Simulation summary

With r2SCAN+rVV10 shifted to the HSE06 gap, we obtain for BaAl₂Te₄ in I4/m a zero-frequency electronic refractive index of 2.61, an ε_inf of 6.80, an index of refraction at 589 nm of 2.85, a birefringence Δn at long wavelengths of 0.128, a birefringence (λ = 589 nm) of 0.176 and a direct-transition absorption onset at α = 1 × 10⁴ cm⁻¹ of 2.94 eV.
With r2SCAN shifted to the HSE06 gap, we obtain for KBi₃O₄Br₂ in Amm2 a zero-frequency electronic refractive index of 2.18, an ε_inf of 4.77, an index of refraction at 589 nm of 2.27, a birefringence Δn at long wavelengths of 0.142, a birefringence (λ = 589 nm) of 0.163 and an Abbe's number of 19.
With r2SCAN+rVV10 shifted to the HSE06 gap, we obtain for CsOsH₂Br₈ in P1̄ a zero-frequency electronic refractive index of 2.29, an ε_inf of 5.25, an index of refraction at 589 nm of 2.55, a birefringence Δn at long wavelengths of 0.227, a birefringence (λ = 589 nm) of 0.715 and a direct-transition absorption onset at α = 1 × 10⁴ cm⁻¹ of 1.67 eV.
With r2SCAN+rVV10 shifted to the HSE06 gap, we obtain for C3H6LiO7P in P-1 a zero-frequency electronic refractive index of 1.61, an ε_inf of 2.59, an index of refraction at 589 nm of 1.63, a birefringence Δn at long wavelengths of 0.240, a birefringence (λ = 589 nm) of 0.270 and an Abbe's number of 37.
With r2SCAN+U shifted to the HSE06 gap, we obtain for SrCoGe₂O₆ in C2/c a zero-frequency electronic refractive index of 1.83, an ε_inf of 3.36, an index of refraction at 589 nm of 1.86, a birefringence Δn at long wavelengths of 0.045, a birefringence (λ = 589 nm) of 0.047 and an Abbe's number of 38.
Calculations on LiAgSrCl4 in Imma with r2SCAN+rVV10 shifted to the HSE06 gap yield a zero-frequency electronic refractive index of 1.73, an ε_inf of 3.00, an index of refraction at 589 nm of 1.76, a birefringence Δn at long wavelengths of 0.050, a birefringence (λ = 589 nm) of 0.055 and an Abbe's number of 41.
Calculations on RbZnIn2Br5 in I4/mcm with r2SCAN+rVV10 shifted to the HSE06 gap yield a zero-frequency electronic refractive index of 2.17, an ε_inf of 4.70, an index of refraction at 589 nm of 2.31, a birefringence Δn at long wavelengths of 0.059, a birefringence (λ = 589 nm) of 0.099 and a direct-transition absorption onset at α = 1 × 10⁴ cm⁻¹ of 2.74 eV.
Calculations on TlInNpCl₆ in P4₂nm with r2SCAN+rVV10 shifted to the HSE06 gap yield a zero-frequency electronic refractive index of 1.90, an ε_inf of 3.60, an index of refraction at 589 nm of 2.07, a birefringence Δn at long wavelengths of 0.029, a birefringence (λ = 589 nm) of 0.049 and a direct-transition absorption onset at α = 1 × 10⁴ cm⁻¹ of 2.21 eV.
Calculations on Na₆VO₅Br in F4̄3m with r2SCAN shifted to the HSE06 gap yield a zero-frequency electronic refractive index of 1.67, an ε_inf of 2.78, an index of refraction at 589 nm of 1.70, an Abbe's number of 27, a direct-transition absorption onset at α = 1 × 10⁴ cm⁻¹ of 4.15 eV and a calculated absorption onset energy minus bandgap of 0.03 eV.
With r2SCAN+rVV10 shifted to the HSE06 gap, we obtain for BaLaAgTe₂Se in Cmcm a zero-frequency electronic refractive index of 2.72, an ε_inf of 7.41, an index of refraction at 589 nm of 3.09, a birefringence Δn at long wavelengths of 0.048, a birefringence (λ = 589 nm) of 0.126 and a direct-transition absorption onset at α = 1 × 10⁴ cm⁻¹ of 2.20 eV.
With r2SCAN shifted to the HSE06 gap, we obtain for TaP₂O₇ in P2₁ a zero-frequency electronic refractive index of 1.73, an ε_inf of 2.99, an index of refraction at 589 nm of 1.98, a birefringence Δn at long wavelengths of 0.099, a birefringence (λ = 589 nm) of 0.535 and a direct-transition absorption onset at α = 1 × 10⁴ cm⁻¹ of 1.85 eV.
Calculations on CuBe₂GaSe₄ in I4̄2m with r2SCAN shifted to the HSE06 gap yield a zero-frequency electronic refractive index of 2.54, an ε_inf of 6.46, an index of refraction at 589 nm of 2.70, a birefringence Δn at long wavelengths of 0.014, a birefringence (λ = 589 nm) of 0.006 and an Abbe's number of 11.